Q: What does r²SCAN ΔSCF on r²SCAN+rVV10 geometries give for a C atom (in C11H24N3Zr; bonded to 3 H and N; C-N 1.47 Å; one of 4 alike) of reacted ZrCp(NMe2)3 (turned into C11H24N3Zr (with H from the slab, on O)) on OH-terminated amorphous SiO2 (4.1 OH nm⁻²) (surface coverage 0.69 nm⁻²) (remark: its lab check passed, but had no case like this; one small patch, and a learned potential made the glass; the surface is metastable, as it has a lower form; other products may be lower)?
A: The carbon 1s ionisation energy referred to the adsorbate-free surface's vacuum level after calibration against a single measured line is 290.77 eV.

Q: What does RPBE ΔSCF on r²SCAN+rVV10 geometries give for a C atom (bonded to 3 H and C; 1.6 Å above the adsorbate-free surface's top heavy atom) of intact adsorbed C2H6 on Ru(0001), with a quarter layer of O in hcp hollows (2×2) (coverage 0.99 per nm²)?
A: The C 1s BE (vs. EF, one-point calibration to experiment) is 284.12 eV.